amorphous InGaZnO4, In atom (neighbours O at 2.01, 2.03, 2.12 and 2.12 Å; nearest metal In at 3.02 Å; 2.21 Å from the defect) at an O vacancy (charge +1; the missing O was bonded to 2 In and 1 Ga; nearest metals In at 2.1 Å, In at 2.2 Å, Ga at 3.0 Å, In at 3.2 Å and Ga at 3.5 Å) / HSE06 on r²SCAN geometries (remark: a learned potential made the glass; it may ionize in a larger cell; this form is never the stable one in HSE06) / net s spin on the atom (in its PAW sphere) 0.017 electrons / net p spin on the atom (in its PAW sphere) 0.010 electrons / net d spin on the atom (in its PAW sphere) 0.007 electrons